HfRh5In4 (space group P4/mmm) was studied in DFT-r2SCAN, where its R(450 nm) equals 42 %, its R(550 nm) equals 45 %, its R(633 nm) equals 48 % and its R(650 nm) equals 47 %.